Calculated properties

Q: What does PBEsol give for Mg2 Mn1 Ni3 (10-10) (P6_3/mmc, No. 194) (12.7 Å thin film)?
A: The mean distance to the nearest neighbour is 2.481 Å, the distance between the film's outermost nuclei is 11.24 Å and the shortest distance between two atoms is 2.305 Å.

Q: What does r2SCAN+rVV10 give for the (110) surface of NiCu4 (I4/m) (7.9 Å film)?
A: The surface energy is 2.32 J/m².

Q: What does rVV10 give for NbW4S10 (Cm)?
A: The volume is 18.7 Å³ per atom.

Task: estimate the r2SCAN result for the (10-10) surface of Mg3Ir2PdIn3 (P-62m) (19.9 Å film).
Answer: density of states within about 0.2 eV of the Fermi level 0.385 states/eV per atom

Task: estimate the r2SCAN+SOC result for Ga1 Ni1 V4 (010) (Cmmm, No. 65) (12.4 Å thin film).
Answer: density of states within about 0.2 eV of the Fermi level 1.055 states/eV per atom

Q: What does HSE06 give for neutral antisite Co on the Ir sublattice (CoIr) in Al4 Co2 Ir1 (R-3m, No. 166) (periodic cell with 28 atoms)?
A: The density of states within about 0.4 eV of the Fermi level is 0.446 states/eV per atom.

Q: What does r2SCAN give for Ge substituting for Co in Mn2CoGa (F-43m) (1 in 8)?
A: The density of states within about 0.4 eV of the Fermi level is 0.394 states/eV per atom, the spin polarisation near the Fermi level is -11.84 %, the net spin moment of the cell is 68.9 μB and the largest spin moment on one atom is 3.884 μB.

Task: estimate the SOGGA result for a neutral Pt vacancy defect (VPt) (next to 2 Al and 10 Pt) in Al1 Pt7 (Fm-3m, No. 225) (32-atom supercell, Al-rich conditions).
Answer: defect formation energy 0.97 eV

Q: What does PBEsol give for a neutral Mg vacancy defect (VMg) in ordered Mg0.5Hg0.5S (I-42d, No. 122) (periodic cell with 40 atoms) (remark: doubtful: the moment doesn't fit the electron count, so bands are partly filled on this k-mesh)?
A: The calculated widest gap near the Fermi level is 1.169 eV and the calculated gap between filled and empty levels is 0.000 eV.

Q: What does HSE06 give for substitutional Pb on the Sn site (PbSn) (next to 2 Ge and 2 Si) in Ge4 Si1 Sn1 (P1, No. 1) (1 of 4 replaced)?
A: The density of states within about 0.4 eV of the Fermi level is 0.019 states/eV per atom.

Q: What does r2SCAN give for Ge5 Si6 Sn3 (P1, No. 1)?
A: The lattice constant a is 4.057 Å, the lattice constant b is 7.038 Å and the lattice constant c is 12.22 Å.

Task: estimate the PBEsol result for Ir1 Mn5 (P-62m, No. 189).
Answer: lattice constant a 4.361 Å, lattice constant c 3.997 Å, density 11.78 g/cm³, mean distance to the nearest neighbour 2.465 Å and shortest distance between two atoms 2.458 Å

Task: estimate the r2SCAN result for substitutional Al on the Ga site (AlGa) (site 1 of 3) in Au3 Ga4 La2 Zn1 (P-4m2, No. 115) (1 of 16 replaced).
Answer: lattice constant a 4.391 Å, lattice constant c 10.65 Å, mean distance from the doped site to its 4 nearest neighbours 2.577 Å and change in volume per atom -0.070 %

Task: estimate the HISS result for Ca1 In2 La1 Pt4 (11-20) (P-6m2, No. 187) (11.5 Å thin film).
Answer: calculated band gap 0.00 eV

Q: What does r2SCAN+rVV10 give for substitutional Sb on the Se site (SbSe) (next to 1 Pt and 2 Ti) in Pt1 S2 Se2 Ti1 (Pm, No. 6) (1 of 8 replaced)?
A: The lattice constant a is 5.964 Å, the lattice constant b is 3.502 Å, the lattice constant c is 5.978 Å, the mean distance from the doped site to its 3 nearest neighbours is 2.857 Å and the change in volume per atom is 1.002 %.

Task: estimate the PBEsol result for F6 K1 Mn1 V1 (11-20) (P312, No. 149) (5.5 Å thin film).
Answer: electron affinity 2.99 eV

Q: What does r2SCAN give for Ga3NPSb (C2)?
A: The density of states within about 0.4 eV of the Fermi level is 0.188 states/eV per atom.

Q: What does MACE-MPA-0 (machine-learned potential) give for V9 W1 (P2_1/m, No. 11) (remark: without LO-TO splitting)?
A: The top optical phonon is 276 cm⁻¹.

Task: estimate the r2SCAN result for Ag2 Ba1 S2 Se2 Sn1 (100) (C2, No. 5) (8.2 Å thin film).
Answer: surface energy 0.29 J/m²

Q: What does vdW-DF-cx give for double perovskite LiLa2SbO6 (010) (11.5 Å thin film)?
A: The ionization potential is 5.64 eV.

Q: What does HSE06 give for Al1 Li1 O6 Si2 (C222, No. 21)?
A: The calculated widest gap near the Fermi level is 6.850 eV and the calculated gap between filled and empty levels is 6.850 eV.

Task: estimate the HSE06 result for In8 Mg1 (I4/mmm, No. 139) (remark: doubtful).
Answer: density of states within about 0.4 eV of the Fermi level 0.418 states/eV per atom

Q: What does PBEsol give for substitutional Ge on the O site (GeO) in 3R-copper indium oxide (1 of 26 replaced)?
A: The net spin moment of the cell is 2 μB and the largest spin moment on one atom is 0.234 μB.

Q: What does HSE12 give for a (001)-cut slab of At4 Ba4 Pb1 (roughly 11 angstroms thick, using the ordered phase's crystallographic axes)?
A: The ionization potential is 3.37 eV.

Task: estimate the HSE06 result for Fe2 Mn1 Ni3 (101) (P4/mmm, No. 123) (7.2 Å thin film).
Answer: density of states within about 0.2 eV of the Fermi level 0.340 states/eV per atom, spin polarisation near the Fermi level -34.87 % and largest spin moment on one atom 4.041 μB

Task: estimate the MACE-MPA-0 (machine-learned potential) result for Ni4 Zn1 (110) (I4/m, No. 87) (11.7 Å thin film).
Answer: surface energy 2.74 J/m²

Task: estimate the r2SCAN result for Co1 Fe1 Sb2 Ti2 (R3m, No. 160) (remark: doubtful).
Answer: transverse speed of sound in a polycrystal 3.135 km/s and elastic Debye temperature 401.8 K

Q: What does N12 give for substitutional As on the Sn site (AsSn) in Rh1 Sn2 (I4/mcm, No. 140) (1 of 16 replaced) (remark: doubtful: it includes the strain energy of another functional's geometry)?
A: The substitution energy is 0.65 eV.

Q: What does r2SCAN give for a neutral Tl vacancy defect (VTl) in Cd1 Na1 Te2 Tl1 (C2/m, No. 12) (30 atoms per supercell, pure elements as reference)?
A: The defect formation energy is 1.41 eV.

Q: What does r2SCAN give for substitutional Hf on the Y site (HfY) in monoclinic yttrium orthoniobate (1 of 8 replaced)?
A: The lattice constant a is 7.018 Å, the lattice constant b is 10.91 Å, the lattice constant c is 5.076 Å, the mean distance from the doped site to its 8 nearest neighbours is 2.227 Å and the change in volume per atom is -1.575 %.

Task: estimate the HSE06 result for Pd5 V1 (100) (Cmmm, No. 65) (3.8 Å thin film).
Answer: net moment 0.30 μB per atom

Task: estimate the MACE-MPA-0 (machine-learned potential) result for Al1 Pt2 Y1 (P6_3/mmc, No. 194).
Answer: energy of formation -1.20 eV per atom